Calculated properties

[DFT-LDA] Cu2ZnSnSeTe3 in Cm, (010) surface, 12.7 Å film: IP = 4.88 eV
[PET-OMat-S (machine-learned potential)] Au2Ag3 in C2/m, no. 12, neutral vacant silver site (Va_Ag) (site 2 of 2), Ag-rich case, periodic cell with 30 atoms: formation enthalpy = 0.72 eV
[MACE-MPA-0 (machine-learned potential)] La3Zn2Ga in P4/mmm, no. 123, lithium dopant on a zinc site (Li_Zn), on 1 of 8 sublattice sites: substitution energy = 0.65 eV
[PET-OMAD-S (machine-learned potential)] K2PtAs2(100) surface in Cmcm, no. 63, 12.6 Å thick layer: specific surface energy = 0.29 J/m²